compound; space group; case; theory; result
tetragonal V3B2; P4/mbm, No. 127; T = 300 K; r2SCAN meta-GGA; "3rd-order/2nd-order force ratio in percent for thermal displacements with classical statistics 10; Γ_4ph as a percentage of Γ_total for heat-carrying phonons 1; percentage of κ_lat carried by phonon coherences 0.00"
orthorhombic Ba4CaMg3; Pmmm, No. 47; -; r2SCAN meta-GGA; "Fermi velocity vF (rms) 0.36 ×10⁶ m/s; ω_log 7.0 meV; Allen–Dynes root-mean-square phonon frequency ω2 9.7 meV; product λ⟨ω²⟩ of electron-phonon coupling strength and mean-square phonon energy 38 meV²; phonon energy at which the cumulative electron-phonon coupling λ(ω) reaches half its total 6.8 meV; ħω_max 19 meV"
hexagonal Ti5Sn3; P63/mcm, No. 193; -; r2SCAN meta-GGA; "high-frequency edge of the phonon DOS 322 cm-1; arithmetic mean of the phonon frequencies 183 cm-1; first-moment Debye temperature 351 K; width of the widest forbidden frequency range between phonon bands 6 cm-1; E_ZPE 34.0 meV/atom; specific heat capacity at constant volume cV (T = 298 K) 0.311 J g⁻¹ K⁻¹"
beta-FeP4; C2/c; at 600 K; r2SCAN meta-GGA; "intragrain lattice thermal conductivity along a for a grain size of 100 nm 16 W m⁻¹ K⁻¹; grain-interior phonon thermal conductivity parallel to b at 100 nm grain size 13 W m⁻¹ K⁻¹; κL along c in a single 100 nm grain 12 W m⁻¹ K⁻¹"
monoclinic Ba3Zr2MoO9; C2/m, No. 12; -; r2SCAN+U; specific heat capacity at constant volume cV (T = 298 K) 0.371 J g⁻¹ K⁻¹
LiGaCl4; P21/c; electrons; HSE06 + spin-orbit coupling; "Seebeck coefficient at 300 K and a carrier concentration of 1e+18 cm⁻³ -434 μV/K; Seebeck coefficient at 300 K and a carrier concentration of 1e+19 cm⁻³ -241 μV/K; Seebeck coefficient at 300 K and a carrier concentration of 1e+20 cm⁻³ -86 μV/K; Seebeck coefficient at 300 K and a carrier concentration of 1e+21 cm⁻³ -21 μV/K"
trigonal ZnSnVF6; P-31c, No. 163; -; r2SCAN+U; "energy above the convex hull 77 meV/atom; mass per unit volume 4.49 g/cc; formation energy with SOC -2.609 eV per atom"
orthorhombic calcium zirconate (CaZrO3); Cmcm, No. 63; -; r2SCAN meta-GGA; "root mean square displacement (RMSD) of Ca along the crystallographic a axis at 298 K 0.072 angstrom; r.m.s. amplitude of vibration of calcium parallel to the b axis at 298 K 0.077 angstrom; rms displacement of Ca along c at 298 K 0.112 angstrom; root mean square displacement (RMSD) of Zr along the crystallographic a axis at 298 K 0.061 angstrom; r.m.s. amplitude of vibration of zirconium parallel to the b axis at 298 K 0.069 angstrom; rms displacement of Zr along c at 298 K 0.062 angstrom"